crystal  case  method  remark  Mg 2p core-level shift with respect to Mg_C in the -2 charge state [eV]
diamond (carbon)  Al_C-Mg_C associate, charge -1, atom: Mg with 9 C at 1.82 to 2.10 Å and 1 Al at 2.19 Å, part of the defect  HSE06 ΔSCF on r2SCAN geometries  such values missed their lab check, which had only other elements; one k-point can split like atoms by about 0.3 eV; the frozen core may make Mg's shifts 10 to 20% too large  3.83